With PBEsol+DMFT, we obtain for V_Co^{×} in TiCo4Pt (space group No. 216) (supercell size: 24 atoms) a maximum PM-phase persistent d-shell moment of 0.836 Bohr magnetons and a largest unscreened (instantaneous) d-shell local moment of 1.618 Bohr magnetons.

Calculations on a neutral Li vacancy (site 3 of 3) in Li3CuCl4 (space group R3m) (32-atom cell, from the pure elements) with r2SCAN+rVV10 yield a defect formation enthalpy ΔHf of 3.26 eV.

With HSE06, we obtain for Bi_Sn (site 6 of 6) in Sn6CGe5 (space group No. 1) (1 of 12 replaced) an electronic density of states near the Fermi level (within about 0.4 eV) of 0.164 states/eV per atom.

With r2SCAN+rVV10, we obtain for Si_N in P4N3Cl11 (space group No. 146) (1 of 6 replaced) a net μ_spin per cell of 1 Bohr magnetons and a highest spin moment of any atom of 0.281 Bohr magnetons.

Calculations on a slab model of the (110) surface of Ta3In (≈7 Å thick, In → Pb substitution at the outermost In sites) with PBEsol yield an electronic density of states near the Fermi level (within about 0.2 eV) of 0.871 states/eV per atom.

With PBEsol, we obtain for As_P in BaCu2P4 (space group No. 70) (1 of 24 replaced) an electronic density of states near the Fermi level (within about 0.4 eV) of 0.186 states/eV per atom.

Calculations on a (10-10)-oriented Fe6Co5Ni surface (space group No. 164) (slab thickness = 3.4 Å) with PBEsol+SOC yield a highest spin moment of any atom of 2.903 Bohr magnetons and a highest atom-resolved orbital moment mL in absolute value of 0.079 Bohr magnetons.

Calculations on In3Ga3P2As4 (space group No. 6) with HSE06 yield a calculated E_gap of 1.02 eV.

Calculations on H_i^{×} in NbWIr6 (space group No. 187) (24-site supercell, all Δμ = 0 relative to the elemental phases) with HSE06 (remark: doubtful: it includes the strain energy of another functional's geometry) yield a defect formation enthalpy ΔHf of 0.81 eV.

With PBEsol, we obtain for CsRbCa2H6 (space group Fm-3m) an average high-frequency dielectric constant of 3.493, a static refractive index n(0) averaged over directions of 1.869 and an extraordinary minus ordinary refractive index of 0.000.

Calculations on Ta2Ru3Si2 (space group No. 160) with DD-r2SCANH yield a calculated width of the largest electronic gap close to EF of 0.654 eV and a calculated gap between the highest occupied and lowest unoccupied levels of 0.654 eV.

Calculations on YZr5In6 (space group No. 71) with r2SCAN yield a V/N of 22.6 Å3/atom.